Simulation summary

Compound & System & Functional & Remark & Result \\
\hline
a-HfO₂:OH (6.7 per nm²) with O-Ru(cymene)(chd·H)* from the O-H* + Ru(cymene)(chd) step & reaction Ru(cymene)(chd·H)* + H2 → RuH(cymene)* + chd·H2, A = 1.19 nm², P = 10 Pa & transition-state theory on r2SCAN+rVV10 & not checked against measurements; a lower path may exist; an unconfirmed saddle; one patch of a glass that a learned potential made; with estimated vibrations & log10 of the net rate per site in s⁻¹, ignoring competing reactions (150 °C) -10.8; log10 of the net rate per site in s⁻¹, ignoring competing reactions (250 °C) -7.9; log10 of the net rate per site in s⁻¹, ignoring competing reactions (350 °C) -6.2; log10 of the net rate per site in s⁻¹, ignoring competing reactions (450 °C) -4.9 \\
bare TiC(100) surface & MoOCl4 adsorbed, supercell area of 1.21 nm² & optB88-vdW//r2SCAN+rVV10 & not checked against measurements & molecular adsorption energy (negative if bound) -3.67 eV \\
bare CoSi2(111), ending in a Si-Co-Si trilayer & reaction MoO2Cl2 → MoO2Cl* + Cl* at a full inhibitor layer of aniline (bound by aniline → C6H6N* + H*; 3.6 per nm²), less one molecule per cell,, 1.10 nm² cell & rev-vdW-DF2//r2SCAN+rVV10 & not checked against measurements & reaction energy (from the separated reactants to the adsorbed products) -2.83 eV \\
clean (010) surface of orthorhombic NiSi (Pnma, b < a and b < c) & MoO2Cl2 adsorbed, supercell area of 1.13 nm² & r2SCAN+rVV10 & a structure isn't fully relaxed; includes a rearrangement of the surface; the adsorbed molecule has a nearly broken bond; the slab has a lower form & shortest distance from the molecule's O to the surface's Si 1.67 Å; shortest distance from the molecule's Cl to the surface's Si 2.13 Å; shortest distance from the molecule's Mo to the surface's Si 2.59 Å; elongation of the molecule's most stretched Mo-Cl bond on adsorption 26 %; net Bader charge of the adsorbed molecule -2.29 e \\
clean (110) facet of Mo & reaction MoCl5 → MoCl4* + Cl* at a full inhibitor layer of hexanethiol (bound by HexSH → C6H13S* + ½ H2; 5.9 per nm²), supercell area of 1.54 nm² & r2SCAN+rVV10 & not checked against measurements; the inhibitors move aside, over an unknown barrier; the top may be a constrained point on the way into the layer & transition-state energy (relative to the separated reactants) 0.69 eV \\
bare Cu(111) & tris(dimethylamino)silane adsorbed on a full inhibitor layer of butanethiol (bound by BuSH → C4H9S* + ½ H2; 6.1 per nm²), less one molecule per cell,, 1.48 nm² cell & rev-vdW-DF2//r2SCAN+rVV10 & not checked against measurements & molecular adsorption energy (negative if bound) -0.43 eV \\
bare TiN(100) & reaction [C2F3O2]* + Mo(CO)6 → [C2F3O2]Mo(CO)5* + CO at a full inhibitor layer of CF3COOH (bound by CF3COOH → C2O2F3* + ½ H2; 5.6 per nm²), 1.78 nm² cell, gas at 10 Pa & transition-state theory on r2SCAN+rVV10 & not checked against measurements; from a constrained structure, not a true saddle; with estimated vibrations & log10 of the prefactor of the reaction from the adsorbed state in s⁻¹ (250 °C) 10.6; log10 of the rate constant of the reaction from the adsorbed state in s⁻¹ (250 °C) -54.1 \\
bare amorphous Al2O3 & reaction Mo(PhEt)2 → Mo(PhEt)* + PhEt (Mo(PhEt)2 = bis(ethylbenzene)molybdenum), 1.11 nm² cell, gas at 10 Pa & transition-state theory on optB88-vdW//r2SCAN+rVV10 & r2SCAN+rVV10 missed its lab check on sticking probabilities; a lower path may exist; crowded by its periodic images; from a constrained structure, not a true saddle; includes a rearrangement of the surface; one patch of a glass that a learned potential made; with estimated vibrations & log10 of the net rate per site in s⁻¹, ignoring competing reactions (150 °C) -4.5; log10 of the net rate per site in s⁻¹, ignoring competing reactions (250 °C) -1.5; log10 of the net rate per site in s⁻¹, ignoring competing reactions (350 °C) 0.2; log10 of the net rate per site in s⁻¹, ignoring competing reactions (450 °C) -0.1 \\